ZrO2 (Pbca): theory against experiment

Bulk modulus
- calculated, MACE-MPA-0 (machine-learned potential): 161 GPa
- calculated, DFT (PBEsol): 177.9 GPa
- calculated, DFT (r2SCAN): 181 GPa
- measured: 220 GPa (orthorhombic-I, powder, isothermal, high-pressure phase, extrapolated to zero pressure, K' assumed 5, diamond anvil cell XRD)
- measured: 290 GPa (OI)